| compound | symmetry | functional | remark | K_0 [GPa] |
|---|---|---|---|---|
| Rh7Li | Fm-3m, #225 | DFT (PBEsol) | - | 252 |
| HfIrPd | Cmcm, #63 | DFT (r2SCAN) | - | 209 |
| ScHfTi5Nb | Amm2 | MACE-MPA-0 (machine-learned potential) | - | 114 |
| Na2LaYSe4 | P2/m | SevenNet-0 (machine-learned potential) | - | 34 |
| SrHg2Sn2 | P2_1/m, #11 | DFT (r2SCAN) | - | 43 |
| K3SF | Pm-3m, #221 | PBEsol+D3(BJ) | - | 31 |
| Mn3FePt4 | P4/mmm, #123 | PET-OMat-S (machine-learned potential) | not the ground state | 165 |
| B2Al2P3Sb | Cm, #8 | MACE-MPA-0+D3(BJ) (machine-learned potential) | - | 92 |